First-principles data

Crystal & Space group & System & Method & Result \\
\hline
InSbTe₃ & C2/m, No. 12 & - & SCAN & density of states within about 0.4 eV of the Fermi level 0.264 states/eV per atom \\
Sn2GeSe3 & P-3m1 & -1.5% biaxial strain in the (10-10) plane & PET-OMAD-S (machine-learned potential) & volume 24.3 Å³ per atom \\
FeCoB2 & I-4m2 & -0.75% biaxial strain in the (001) plane & PBE & net moment 0.41 μB per atom \\
V₂TaNbO₈ & Imm2, No. 44 & - & PBE & net moment 0.33 μB per atom \\